When Co lattice sites left vacant at random in Al1 Co1 (No. 221) (c = 6.1/100 per lattice site, or 12% relative to Co sites only) is calculated with GGA-PBEsol, the smallest nearest-neighbour separation between cobalt atoms is 2.67 Å, the shortest Co–Al distance is 2.37 Å and the smallest nearest-neighbour separation between aluminum atoms is 2.63 Å.